DFT results

tetragonal Zr3GeO8 in I-42m, #121; DFT-HSE06; theoretical electronic band gap: 5.77 eV
orthorhombic CrNCl in Pmmn, #59; r2SCAN+rVV10 (remark: the magnetic order is undecided); net magnetization: 0.67 μB per atom
orthorhombic AuZnF3 in Pca2_1, #29; DFT-r2SCAN; cell volume per atom: 13.4 Å^3/atom
triclinic Nb2Ni3Pb3Li4O16 in P1, #1; r2SCAN+U; site magnetic moment (max.): 1.68 Bohr magnetons; μ_0M_s: 0.00 T; energy advantage of parallel spin alignment over the best alternative arrangement: -2 meV per magnetic atom
(103) tetragonal BeCuCo surface in P4/mmm, #123; DFT-PBEsol; E_surf: 2.32 J/m2
orthorhombic NiFeGe in Cmcm, #63; DFT-r2SCAN; modulus of rigidity (G): 48 GPa; E: 131 GPa
hexagonal SnCr6Ti6Ge5 in P-6, #174; DFT-r2SCAN; site magnetic moment (max.): 2.62 Bohr magnetons; μ_0M_s: 0.44 T; absolute value of the spin polarization at EF: 9 %; energy advantage of parallel spin alignment over the best alternative arrangement: 129 meV per magnetic atom
(10-13) hexagonal AlTcC2 surface in P6_3/mmc, #194; DFT-r2SCAN; E_surf: 2.77 J/m2